Crystal; System; Theory; Remark; Result
a-In-Ga-O (In:Ga = 1:5) containing an H_i defect; 180-atom sample no. 6; HSE06 (relaxed in HSE06) + transition-state theory with r2SCAN prefactors; "a learned potential made the glass; the activation energy is too high, to judge by measurements"; "log10 D_eff [cm²/s] (T = 100 °C, EF = CBM, trapping at q = -1) -22.0; log10 D_eff [cm²/s] (T = 200 °C, EF = CBM, trapping at q = -1) -17.6; log10 D_eff [cm²/s] (T = 300 °C, EF = CBM, trapping at q = -1) -14.8; log10 D_eff [cm²/s] (T = 400 °C, EF = CBM, trapping at q = -1) -12.7"
interstitial H in amorphous In-Ga-Zn oxide (In:Ga:Zn = 2:2:1); 168-atom sample no. 3; HSE06 (relaxed in HSE06) + transition-state theory with r2SCAN prefactors; "a learned potential made the glass; the activation energy is too high, to judge by measurements"; "log10 D_eff [cm²/s] (T = 300 °C, EF = CBM, trapping at q = -1) -12.6; log10 D_eff [cm²/s] (T = 400 °C, EF = CBM, trapping at q = -1) -11.0"
a-Ga-Zn-O (Ga:Zn = 1:5) containing an H_i defect; 150-atom sample no. 3; DD-PBE0 + transition-state theory with r2SCAN prefactors; "a learned potential made the glass; the activation energy is too high, to judge by measurements"; "log10 D (cm²/s) at 100 °C, q = +1 -15.1; log10 D (cm²/s) at 200 °C, q = +1 -12.1; log10 D (cm²/s) at 300 °C, q = +1 -10.3; log10 D (cm²/s) at 400 °C, q = +1 -9.0"
interstitial H in amorphous Ga2O3; mean over samples; HSE06 + transition-state theory with r2SCAN prefactors; "a learned potential made the glass; the activation energy is too high, to judge by measurements"; "log10 D_eff [cm²/s] (T = 100 °C, EF = CBM, trapping at q = -1) -21.1; log10 D_eff [cm²/s] (T = 200 °C, EF = CBM, trapping at q = -1) -16.9; log10 D_eff [cm²/s] (T = 300 °C, EF = CBM, trapping at q = -1) -14.2; log10 D_eff [cm²/s] (T = 400 °C, EF = CBM, trapping at q = -1) -12.2"
a-InGaZnO4 containing one V_O; 168-atom sample no. 2; HSE06 + transition-state theory with r2SCAN prefactors; "a learned potential made the glass; not checked against measurements"; "log10 D_eff [cm²/s] (T = 100 °C, EF = CBM, trapping at q = 0) -17.4; log10 D_eff [cm²/s] (T = 200 °C, EF = CBM, trapping at q = 0) -14.1; log10 D_eff [cm²/s] (T = 300 °C, EF = CBM, trapping at q = 0) -12.0; log10 D_eff [cm²/s] (T = 400 °C, EF = CBM, trapping at q = 0) -10.6"
vacant O site in amorphous In–Ga–Zn oxide (In:Ga:Zn = 2:1:3); 162-atom sample no. 2; HISS + transition-state theory with r2SCAN prefactors; "a learned potential made the glass; not checked against measurements; corrected for the glass's own relaxation"; log10 D_eff [cm²/s] (T = 300 °C, EF = CBM, trapping at q = 0) -9.0
vacant O site in amorphous In–Ga–Zn oxide (In:Ga:Zn = 1:4:1); 174-atom sample no. 4; HSE06 (relaxed in HSE06) + transition-state theory with r2SCAN prefactors; "a learned potential made the glass; not checked against measurements"; "log10 D_eff [cm²/s] (T = 100 °C, EF = CBM, trapping at q = 0) -22.5; log10 D_eff [cm²/s] (T = 200 °C, EF = CBM, trapping at q = 0) -17.7; log10 D_eff [cm²/s] (T = 300 °C, EF = CBM, trapping at q = 0) -14.7; log10 D_eff [cm²/s] (T = 400 °C, EF = CBM, trapping at q = 0) -12.5"
hydrogen interstitial (H_i) in a-In-Sn-Zn-O with In:Sn:Zn = 3:1:2; 145-atom sample no. 4; HISS + transition-state theory with r2SCAN prefactors; "a learned potential made the glass; the activation energy is too high, to judge by measurements"; "log10 D (cm²/s) at 100 °C, q = +1 -16.6; log10 D (cm²/s) at 200 °C, q = +1 -13.5; log10 D (cm²/s) at 300 °C, q = +1 -11.5; log10 D (cm²/s) at 400 °C, q = +1 -10.1"
vacant O site in amorphous In–Ga–Zn oxide (In:Ga:Zn = 3:1:1); 168-atom sample no. 3; HSE06 (relaxed in HSE06) + transition-state theory with r2SCAN prefactors; "a learned potential made the glass; not checked against measurements; the highest saddle's energy is only estimated"; "log10 D (cm²/s) at 100 °C, q = +2 -19.6; log10 D (cm²/s) at 200 °C, q = +2 -15.7; log10 D (cm²/s) at 300 °C, q = +2 -13.2; log10 D (cm²/s) at 400 °C, q = +2 -11.5"
an O vacancy in amorphous Ga-Zn oxide (Ga:Zn = 1:1); 162-atom sample no. 1; r2SCAN + transition-state theory; "a learned potential made the glass; not checked against measurements"; "log10 D_eff [cm²/s] (T = 100 °C, EF = CBM, trapping at q = 0) -24.5; log10 D_eff [cm²/s] (T = 200 °C, EF = CBM, trapping at q = 0) -19.4; log10 D_eff [cm²/s] (T = 300 °C, EF = CBM, trapping at q = 0) -16.0; log10 D_eff [cm²/s] (T = 400 °C, EF = CBM, trapping at q = 0) -13.7"
an O vacancy in amorphous In-Ga-Zn oxide (In:Ga:Zn = 1:1:2); 162-atom sample no. 5; DD-PBE0 + transition-state theory with r2SCAN prefactors; "a learned potential made the glass; not checked against measurements"; "log10 D_eff [cm²/s] (T = 100 °C, EF = CBM, trapping at q = 0) -33.4; log10 D_eff [cm²/s] (T = 200 °C, EF = CBM, trapping at q = 0) -26.3; log10 D_eff [cm²/s] (T = 300 °C, EF = CBM, trapping at q = 0) -21.6; log10 D_eff [cm²/s] (T = 400 °C, EF = CBM, trapping at q = 0) -18.3"
vacant O site in amorphous In–Ga–Zn oxide (In:Ga:Zn = 5:1:6); 162-atom sample no. 4; HISS + transition-state theory with r2SCAN prefactors; "a learned potential made the glass; not checked against measurements"; "log10 D (cm²/s) at 100 °C, q = +2 -18.8; log10 D (cm²/s) at 200 °C, q = +2 -15.2; log10 D (cm²/s) at 300 °C, q = +2 -12.8; log10 D (cm²/s) at 400 °C, q = +2 -11.2"
vacant O site in amorphous In–Ga–Zn oxide (In:Ga:Zn = 4:2:3); 168-atom sample no. 6; r2SCAN + transition-state theory; "a learned potential made the glass; not checked against measurements; corrected for the glass's own relaxation"; "log10 D (cm²/s) at 100 °C, q = +2 -19.9; log10 D (cm²/s) at 200 °C, q = +2 -16.1; log10 D (cm²/s) at 300 °C, q = +2 -13.6; log10 D (cm²/s) at 400 °C, q = +2 -11.9"
an O vacancy in amorphous Ga-Zn oxide (Ga:Zn = 5:1); 174-atom sample no. 8; HSE06 + transition-state theory with r2SCAN prefactors; "a learned potential made the glass; not checked against measurements"; "log10 D (cm²/s) at 100 °C, q = +2 -26.6; log10 D (cm²/s) at 200 °C, q = +2 -21.2; log10 D (cm²/s) at 300 °C, q = +2 -17.7; log10 D (cm²/s) at 400 °C, q = +2 -15.3"
vacant O site in amorphous Ga–Zn oxide (Ga:Zn = 1:2); mean over samples; DD-PBE0 + transition-state theory with r2SCAN prefactors; "a learned potential made the glass; not checked against measurements"; "log10 D_eff [cm²/s] (T = 100 °C, EF = CBM, trapping at q = 0) -38.1; log10 D_eff [cm²/s] (T = 200 °C, EF = CBM, trapping at q = 0) -30.0; log10 D_eff [cm²/s] (T = 300 °C, EF = CBM, trapping at q = 0) -24.8; log10 D_eff [cm²/s] (T = 400 °C, EF = CBM, trapping at q = 0) -21.1"
an O vacancy in amorphous In-Ga oxide (In:Ga = 1:2); mean over samples; HSE06 + transition-state theory with r2SCAN prefactors; "a learned potential made the glass; not checked against measurements"; "log10 D_eff [cm²/s] (T = 100 °C, EF = CBM, trapping at q = 0) -21.0; log10 D_eff [cm²/s] (T = 200 °C, EF = CBM, trapping at q = 0) -16.8; log10 D_eff [cm²/s] (T = 300 °C, EF = CBM, trapping at q = 0) -14.0; log10 D_eff [cm²/s] (T = 400 °C, EF = CBM, trapping at q = 0) -12.1"